According to r2SCAN, a Zn$_{3}$OH$_{2}$(OH)$_{2}$(010) slab (#44) has a surface energy of 0.16 J/m².
At the r2SCAN level, a NiPd$_{5}$(102) slab (#123) shows a surface energy of 1.68 J/m².
At the r2SCAN level, K$_{2}$PaSbO$_{6}$ (#225) shows a net moment of 0.00 μB per atom.
According to HSE06, LuIn3O6 (Ia-3) has a theoretical least direct gap of 3.23 eV and a theoretical band gap with spin-orbit coupling of 3.17 eV.
According to r2SCAN, CaHg$_{2}$O$_{2}$ (#15) has a mean surface energy of the equilibrium shape of 0.50 J/m², a share of the equilibrium shape on its main form of face of 32 %, a flatness of the equilibrium shape of 1.06, an elongation of the equilibrium shape of 3.36 and a formation energy of a 5 nm particle of -1.415 eV per atom.
At the DD-RSH-CAM level, MgAl$_{2}$Si$_{2}$O$_{8}$ (#64) shows a theoretical band gap of 8.84 eV.
According to r2SCAN, TbVSi (#129) (remark: 4f moments left out) has a largest atomic moment of 0.19 μB, a magnetisation of 0.12 T, a size of the spin polarisation at Fermi level of 32 % and a lead of parallel spins over the best other order of 6 meV per magnetic atom.
According to r2SCAN, bismuthinite (Bi2S3) (Pnma) has an energy of formation of -0.43 eV per atom. Measurements on Bi2S3 (Pnma) find a formation enthalpy of -143.1 kJ/mol, or -0.2966 eV/atom (orthorhombic, 298 K).